formula, symmetry, theory, remark, relative total energy (P42/mmc phase taken as zero) [meV per atom]
L10 NiFe, "P4/mmm, tetragonal", LDA, doubtful: it includes the strain energy of another functional's geometry, -18.66